DFT results

[r2SCAN meta-GGA] InAl2MoO6 in P-3m1, No. 164: density = 5.63 g/cm³, cohesive energy = 5.72 eV/atom
[r2SCAN meta-GGA] ZnIn2GeN4 in Pna2_1, No. 33: density = 6.50 g/cm³, energy above competing phases = 40 meV/atom, cohesive energy = 3.84 eV/atom
[r2SCAN meta-GGA] Ba2Mg3O5 in Pmmm, No. 47: density = 5.07 g/cm³, energy above competing phases = 45 meV/atom, cohesive energy = 5.18 eV/atom
[r2SCAN meta-GGA] CaTiRhAgBi3 in P4/nmm, No. 129: density = 8.73 g/cm³, energy above competing phases = 151 meV/atom, cohesive energy = 3.52 eV/atom, states at Fermi level = 0.40 per eV per atom
[r2SCAN meta-GGA] MgGa2GeO6 in C2/c, No. 15: density = 5.30 g/cm³, energy above competing phases = 24 meV/atom, cohesive energy = 5.03 eV/atom
[r2SCAN meta-GGA] Au7Sn2C in P-1, No. 2: density = 14.12 g/cm³, states at Fermi level = 0.27 per eV per atom
[r2SCAN meta-GGA] MgVCrCuZnSn in P1, No. 1: density = 6.31 g/cm³, energy above competing phases = 198 meV/atom, cohesive energy = 3.04 eV/atom, states at Fermi level = 0.31 per eV per atom
[r2SCAN meta-GGA] Mn3Zn2Ge5 in P2_12_12_1, No. 19: density = 6.95 g/cm³, energy above competing phases = 209 meV/atom, cohesive energy = 3.09 eV/atom, states at Fermi level = 0.39 per eV per atom
[r2SCAN+rVV10] MgNi2Bi in Amm2, No. 38: density = 8.45 g/cm³, energy above competing phases = 115 meV/atom, cohesive energy = 3.59 eV/atom, states at Fermi level = 0.56 per eV per atom
[r2SCAN meta-GGA] dicobalt nitride in Pnnm, No. 58: density = 7.97 g/cm³, energy above competing phases = 197 meV/atom, cohesive energy = 4.56 eV/atom, states at Fermi level = 0.30 per eV per atom; vs experiment: density = 7.66 g/cm³ (X-ray density)
[r2SCAN+rVV10] BaMgSn2Se6 in P2_1/c, No. 14: density = 4.77 g/cm³, energy above competing phases = 31 meV/atom, cohesive energy = 3.75 eV/atom
[r2SCAN+rVV10] CuCoCr2Te6 in R3m, No. 160: density = 6.87 g/cm³, energy above competing phases = 59 meV/atom, cohesive energy = 3.44 eV/atom, states at Fermi level = 0.32 per eV per atom
[r2SCAN meta-GGA] LaIrCl in P-3m1: density = 7.24 g/cm³, energy above competing phases = 14 meV/atom, cohesive energy = 5.80 eV/atom, states at Fermi level = 0.23 per eV per atom
[r2SCAN meta-GGA] Tc2FeAl in P4/mmm, No. 123: density = 8.61 g/cm³, energy above competing phases = 170 meV/atom, cohesive energy = 5.37 eV/atom, states at Fermi level = 0.52 per eV per atom
[r2SCAN+U] Sr2LaCoO5 in P4/nmm: density = 6.03 g/cm³, energy above competing phases = 15 meV/atom
[r2SCAN meta-GGA] YAu3O6 in R-3m, No. 166: density = 7.65 g/cm³, energy above competing phases = 99 meV/atom, cohesive energy = 4.16 eV/atom
[r2SCAN+rVV10] Si2Se3 in P-3, No. 147: density = 3.34 g/cm³, energy above competing phases = 15 meV/atom, cohesive energy = 3.99 eV/atom
[r2SCAN+rVV10] Ag2BiGeO5 in Cc: density = 7.36 g/cm³, energy above competing phases = 79 meV/atom, cohesive energy = 4.04 eV/atom
[r2SCAN meta-GGA] NbMoSn2 in Pmma, No. 51: density = 7.11 g/cm³, energy above competing phases = 94 meV/atom, cohesive energy = 4.65 eV/atom, states at Fermi level = 0.50 per eV per atom
[r2SCAN meta-GGA] SrRu2SiBi2 in P1: density = 8.46 g/cm³, energy above competing phases = 75 meV/atom, cohesive energy = 4.44 eV/atom, states at Fermi level = 0.42 per eV per atom
[r2SCAN meta-GGA] Ag3InHfO5 in C2/m, No. 12: density = 7.75 g/cm³, energy above competing phases = 59 meV/atom, cohesive energy = 4.78 eV/atom
[r2SCAN meta-GGA] Pt2ThO4 in I41/a: density = 12.50 g/cm³, energy above competing phases = 122 meV/atom, cohesive energy = 6.06 eV/atom
[r2SCAN meta-GGA] holmium chromate(V) in P2_1/c, No. 14: density = 6.47 g/cm³, energy above competing phases = 64 meV/atom
[r2SCAN meta-GGA] BaCu4N2 in P-1, No. 2, spin-unpolarized: density = 6.55 g/cm³, cohesive energy = 4.03 eV/atom, states at Fermi level = 0.409 per eV per atom